Calculated properties

The band of the bend of OH bonded to two Al and Ru (the lower in wavenumber of 2 such; one mode per cell) at the reacting site after the step Ru(chd)(CO)3 → Ru(chd)(CO)2* + CO (chd = 1,3-cyclohexadiene) on hydroxylated (0001) surface of α-Al2O3 at a bridging OH coverage of 15.3 nm⁻² (simulation cell of 1.4 nm²) was studied in r²SCAN+rVV10 (remark: the product may have lower forms), where its share of the named motion in the band equals 72 %.
A random distribution of Br on the W sublattice of W [No. 229] (3.0 defects per 100 lattice sites) was studied in DFT-PBEsol, where its density equals 19.3 g/cm³ and its volume change from the perfect crystal with as many sites (uncertain by 0.5 points or more) equals 0.3 %.
Within binary-encounter-Bethe (BEB) theory on G0W0 levels//ωB97X-D3(BJ), gaseous InMe3(NMe3) (name: trimethyl(trimethylamine)indium) (remark: not checked against measurements) is found to have a total electron-impact ionization cross section at 70 eV of 26.5 Å², a total electron-impact ionization cross section at 100 eV of 25.7 Å², a total electron-impact ionization cross section at 200 eV of 20.5 Å², a total electron-impact ionization cross section at 500 eV of 12.1 Å² and a total electron-impact ionization cross section at 1000 eV of 7.36 Å².
The reaction Si-O + HCl → Si-Cl + H-O of one molecule with one Si-O bond in SiO2 (amorphous, ordinary density, from bond switching) (for one representative 1.62 Å Si–O bond, attacked Si coordinated by 4 O, leaving O by 2 Si, Si–O–Si angle 156°) was studied in r²SCAN+rVV10 (remark: this method missed its lab check on reaction energies; the glass is a bond-switching model; the attacked bond doesn't fully break), where its reaction energy (from the free gas and the empty glass, negative if favourable) equals 1.23 eV.